We ran DFT-HSE06 on a neutral tin self-interstitial in SnGa2Mg3O8 [Cm, monoclinic] (28-atom host supercell) and found that its computed widest gap near the Fermi level is 1.581 eV and its computed gap between filled and empty levels is 1.581 eV.

We ran DFT-r2SCAN on Bi3SnAu3 (0001) [R-3, rhombohedral] (11.3 Å thin film) (remark: doubtful) and found that its density of states within about 0.2 eV of the Fermi level is 0.476 states/eV per atom.

When GaMoNbTi [P4mm, tetragonal] is calculated with DFT-HSE06, the density of states within about 0.4 eV of the Fermi level is 0.331 states/eV per atom.

We ran DFT (LDA) on a tin-on-antimony substitution in PbCs2SbH [P21/m, monoclinic] (1 of 8 replaced) (remark: doubtful: the moment doesn't fit the electron count, so bands are partly filled on this k-mesh) and found that its computed gap between filled and empty levels is 0.000 eV.

When Pd5Zr3 (110) [P4/mmm, tetragonal] (7.3 Å thin film) is calculated with DFT-PBEsol, the density of states within about 0.2 eV of the Fermi level is 0.674 states/eV per atom.

When CuZrGeAs (100) [P4/nmm, tetragonal] (3.7 Å thin film) is calculated with DFT-r2SCAN, the density of states within about 0.2 eV of the Fermi level is 0.342 states/eV per atom.

When the (11-20) surface of ScInSe2 [R-3m] (5.8 Å film) is calculated with DFT (LDA), the computed smallest direct gap is 0.656 eV.

When Cu substituting for Ni in Ni2GaO4 [I41/amd] (1 in 8) is calculated with DFT-r2SCAN (remark: doubtful), the lattice constant a is 5.792 Å, the lattice constant c is 8.221 Å, the mean distance from the doped site to its 6 nearest neighbours is 1.994 Å and the change in volume per atom is 0.380 %.

When an antimony-on-tellurium substitution in AlGaTeS [P3m1, trigonal] (1 of 9 replaced) is calculated with r²SCAN+D3(BJ), the substitution energy is 1.4 eV.

When Cl substituting for S (site 1 of 3) in wurtzite-stannite Cu2ZnGeS4 [Pmn21] (1 in 16) is calculated with CAM-B3LYP, the computed gap between filled and empty levels is 3.539 eV, the net spin moment of the cell is 1 μB and the largest spin moment on one atom is 0.230 μB.

We ran PET-OMat-S (machine-learned potential) on Cu5Ni3 [Fmmm, orthorhombic] and found that its volume is 11 Å³ per atom.

We ran DFT-PBEsol on Ba2SeTe (110) [P4/mmm, tetragonal] (16.9 Å thin film) and found that its electron affinity is 2.8 eV.

We ran DFT-PBEsol on a bismuth-on-tellurium substitution in Ge6SSe4Te [P1, triclinic] (1 of 4 replaced) and found that its lattice constant a is 3.928 Å, its lattice constant b is 6.834 Å, its lattice constant c is 10.69 Å, its mean distance from the doped site to its 6 nearest neighbours is 2.889 Å and its change in volume per atom is -0.327 %.

When a cadmium-on-gallium substitution (site 1 of 5) in Ga5InP2As4 [Pmm2, orthorhombic] (1 of 10 replaced) is calculated with optB88-vdW (remark: doubtful: it includes the strain energy of another functional's geometry), the substitution energy is 1.2 eV.

When a neutral Cd-on-Hg antisite in CdHgGeSe4 [I-4] (35-atom cell, from the pure elements) is calculated with vdW-DF3-opt2 (remark: doubtful: it includes the strain energy of another functional's geometry), the formation energy is -0.8 eV.

When Rb2TeBr4I2 [I4/m, tetragonal] is calculated with DFT-HSE06, the volume is 41 Å³ per atom.

When a neutral interstitial hydrogen atom in NbTaO5 [Cc, monoclinic] (28-atom host supercell) is calculated with DFT-PBEsol, the net spin moment of the cell is 1 μB and the largest spin moment on one atom is 0.261 μB.

We ran PET-OMat-S (machine-learned potential) on Ir3YB2 [P6/mmm, hexagonal] and found that its bulk modulus is 246 GPa.

When a neutral As-on-B antisite (site 2 of 4) in InAl3B4As8 [Cm] (48-atom cell, from the pure elements) is calculated with PET-OMat-S (machine-learned potential), the formation energy is 0.6 eV.

When the (110) surface of CrTiCN [P4mm] (10.4 Å film) is calculated with DFT-HSE06, the magnetic moment is 0.6 μB per atom.

When PtSn3S7Te [R3m, rhombohedral] is calculated with DFT-HSE06, the lattice constant a is 7.575 Å and the lattice constant c is 17.59 Å.

When a neutral vacant indium site (site 1 of 2) in GaIn6Ca [P4/mmm, tetragonal] (pure-element reservoirs, 32-atom supercell) is calculated with DFT-r2SCAN, the formation energy is 0.6 eV.

When SnReW [I4/mmm, tetragonal] is calculated with r²SCAN+rVV10 (remark: doubtful), the density of states within about 0.4 eV of the Fermi level is 0.341 states/eV per atom.

We ran rMS-RPBEl on PtMg2 (101) [I4/mcm, tetragonal] (10.5 Å thin film) and found that its work function is 3.7 eV.

When a sodium-on-vanadium substitution in tetragonal VLaO4 (1 of 6 replaced) is calculated with r²SCAN+rVV10, the net spin moment of the cell is 2 μB and the largest spin moment on one atom is 0.618 μB.

When CsKPdH4 [I-4m2] is calculated with DFT-r2SCAN, the computed smallest direct gap is 2.905 eV.

We ran DFT-r2SCAN on Zn2Mg (001) [C2/c, monoclinic] (4.8 Å thin film) and found that its surface energy is 0.6 J/m².

We ran GAM on a chlorine-on-nitrogen substitution (next to 6 Hf) in TiZrHf4N6 [P-1, triclinic] (1 of 12 replaced) and found that its density of states within about 0.4 eV of the Fermi level is 0.352 states/eV per atom.

We ran DFT-r2SCAN on a neutral oxygen self-interstitial in Zn7CdO8 [P3m1, trigonal] (pure-element reservoirs, 48-atom supercell) and found that its formation energy is 1.4 eV.

When a palladium-on-platinum substitution (site 1 of 4) in ZnPt7Ca2P3 [I-4m2, tetragonal] (1 of 14 replaced) is calculated with DFT-r2SCAN, the density of states within about 0.4 eV of the Fermi level is 0.304 states/eV per atom.

When a neutral vacant tellurium site (site 9 of 10) in Pd3VHfTe10 [P1, triclinic] (pure-element reservoirs, 30-atom supercell) is calculated with DFT-r2SCAN (remark: doubtful: it includes the strain energy of another functional's geometry), the formation energy is 1.2 eV.

When Pt4SSe5Te2 [P3m1, trigonal] is calculated with optB88-vdW, the density of states within about 0.4 eV of the Fermi level is 0.312 states/eV per atom.